DFT results

- dissociation of adsorbed CH3C(O)O into adsorbed CH2C(O)O and H on Ni(111): rev-vdW-DF2 C–H distance in the transition state, breaking bond 1.53 Å, magnitude of the imaginary frequency at the transition state in the rigid-slab approximation 841 1/cm, net adsorbate charge at the transition state from Bader analysis -0.84 e, ΔE_ZPE‡ for the forward reaction -0.19 eV
- conversion of adsorbed CHCHCHC and adsorbed oxygen into adsorbed CCHCHC and adsorbed OH on Rh(111): rev-vdW-DF2 C–H distance in the transition state, breaking bond 1.42 Å, d(H–O) at the transition state for the incipient bond 1.30 Å, magnitude of the imaginary frequency at the transition state in the rigid-slab approximation 1710 1/cm, net adsorbate charge at the transition state from Bader analysis -1.17 e, ΔE_ZPE‡ for the forward reaction -0.15 eV
- the reaction CH3CH2CH2CH2* → CH3CH2CH2CH* + H* on Ir(211): rev-vdW-DF2 C–H distance in the transition state, breaking bond 1.55 Å, magnitude of the imaginary frequency at the transition state in the rigid-slab approximation 732 1/cm, net adsorbate charge at the transition state from Bader analysis -0.12 e, ΔE_ZPE‡ for the forward reaction -0.09 eV
- the reaction cyclo[C(C(C)(CH2))CCC(CH3)(O)CHCH]* → cyclo[C(C(C)(CH))CCC(CH3)(O)CHCH]* + H* on Ru(10-11): rev-vdW-DF2 C–H distance in the transition state, breaking bond 1.60 Å, magnitude of the imaginary frequency at the transition state in the rigid-slab approximation 936 1/cm, net adsorbate charge at the transition state from Bader analysis -2.08 e, ΔE_ZPE‡ for the forward reaction -0.17 eV